BiGa15N16 (space group P3m1) by r2SCANh => bandgap calculated with spin–orbit coupling (SOC) 1.36 eV, volumetric mass density 6.53 g/cc, decomposition energy (negative if stable) 131 meV atom⁻¹